Simulation summary

* Li2CdSn (space group Fm-3m, cubic): r2SCAN+rVV10 density 5.56 g/cm³, energy above competing phases 37 meV/atom, cohesive energy 2.34 eV/atom, states at Fermi level 0.29 per eV per atom
* Y3Ni19B10O (space group Cm), no spin: r2SCAN meta-GGA density 7.55 g/cm³, cohesive energy 5.49 eV/atom, states at Fermi level 0.50 per eV per atom
* CoNiSi4 (space group P4/mmm, tetragonal): r2SCAN meta-GGA density 5.03 g/cm³, cohesive energy 5.10 eV/atom, states at Fermi level 0.168 per eV per atom
* Cu3Al20S32 (space group P-43m, cubic), without spin polarization: r2SCAN meta-GGA density 2.97 g/cm³, cohesive energy 4.41 eV/atom, states at Fermi level 0.322 per eV per atom
* Cu2HgSiSeS3 (space group Pmn2_1, orthorhombic): r2SCAN+rVV10 density 5.59 g/cm³, energy above competing phases 35 meV/atom, cohesive energy 3.67 eV/atom
* Zr5Al4 (space group P6_3/mcm, hexagonal): r2SCAN meta-GGA density 5.24 g/cm³, energy above competing phases 64 meV/atom, cohesive energy 5.21 eV/atom, states at Fermi level 0.68 per eV per atom
* ZnInGeAs3 (space group C222_1, orthorhombic): r2SCAN meta-GGA density 5.41 g/cm³, energy above competing phases 26 meV/atom, cohesive energy 2.98 eV/atom
* Li7Ni5V6O24 (space group P-1, triclinic): r2SCAN+U density 4.18 g/cm³, energy above competing phases 17 meV/atom, states at Fermi level 0.14 per eV per atom
* Sr6Mg23 (space group Fm-3m, cubic): r2SCAN meta-GGA density 2.18 g/cm³, energy above competing phases -4 meV/atom, cohesive energy 1.81 eV/atom, states at Fermi level 0.64 per eV per atom
* CsCl-type CoSi (space group Pm-3m): r2SCAN meta-GGA density 6.85 g/cm³, energy above competing phases 154 meV/atom, cohesive energy 5.02 eV/atom, states at Fermi level 0.29 per eV per atom [measured: CoSi (FeSi type, P213): density = 6.506 g/cm³]
* MnPtSb (space group F-43m, cubic): r2SCAN meta-GGA density 10.28 g/cm³, energy above competing phases -41 meV/atom, cohesive energy 4.41 eV/atom, states at Fermi level 0.30 per eV per atom [measured: density = 10.38 g/cm³ (C1b, slowly cooled from 850 C, ordered)]
* GaSeCl (space group Pnnm, orthorhombic): r2SCAN+rVV10 density 4.07 g/cm³, energy above competing phases -44 meV/atom, cohesive energy 3.39 eV/atom [measured: GaSeCl (phase not stated): density = 3.54 g/cm³]
* Nb4NiSi (space group P4/mcc, tetragonal): r2SCAN meta-GGA density 7.96 g/cm³, energy above competing phases 50 meV/atom, cohesive energy 6.24 eV/atom, states at Fermi level 0.85 per eV per atom
* Sc2Ni15Cu2 (space group R-3m, rhombohedral): r2SCAN meta-GGA density 8.09 g/cm³, energy above competing phases 38 meV/atom, cohesive energy 4.64 eV/atom, states at Fermi level 1.02 per eV per atom
* LiAg7Au8F32 (space group I422): PBE0 density 6.61 g/cm³, energy above competing phases 12 meV/atom
* Sn24Ge7WTe32 (space group R3m, rhombohedral): r2SCAN+rVV10 density 6.39 g/cm³, energy above competing phases 66 meV/atom, cohesive energy 3.29 eV/atom, states at Fermi level 0.08 per eV per atom
* Ca3MgSe4 (space group P4/mmm, tetragonal): r2SCAN+rVV10 density 3.90 g/cm³, energy above competing phases 34 meV/atom, cohesive energy 4.49 eV/atom
* moganite (silicon dioxide) (space group C2/c, monoclinic): r2SCAN meta-GGA density 2.63 g/cm³, energy above competing phases -388 meV/atom, cohesive energy 6.47 eV/atom [measured: SiO2 (cristobalite): cohesive energy = 1845 kJ/mol, or 6.3739 eV per atom; SiO2 (phase not stated): density = 2.6 g/cm³ (not fused silica)]
* YIn (space group P4/mmm, tetragonal), without spin polarization: r2SCAN meta-GGA density 6.41 g/cm³, cohesive energy 3.87 eV/atom, states at Fermi level 0.505 per eV per atom
* AgCuAl2O4 (space group P-6m2, hexagonal): r2SCAN+rVV10 density 5.79 g/cm³, energy above competing phases 32 meV/atom, cohesive energy 5.55 eV/atom
* Al4Si (space group I4/m, tetragonal): r2SCAN meta-GGA density 2.94 g/cm³, energy above competing phases 119 meV/atom, cohesive energy 3.70 eV/atom, states at Fermi level 0.40 per eV per atom
* wurtzite-stannite copper cadmium germanium sulfide (space group Pmn2_1, orthorhombic): r2SCAN meta-GGA density 4.62 g/cm³, energy above competing phases -4 meV/atom, cohesive energy 3.59 eV/atom [measured: density = 4.6 g/cm³ (orthorhombic, from X-ray cell)]
* Ca16Al24Cr3O60(SeO4) (space group I-4, tetragonal): r2SCAN meta-GGA density 2.65 g/cm³, energy above competing phases 20 meV/atom, cohesive energy 6.00 eV/atom
* GaSe2 (space group C2/m, monoclinic): r2SCAN+rVV10 density 5.55 g/cm³, energy above competing phases 159 meV/atom, cohesive energy 3.23 eV/atom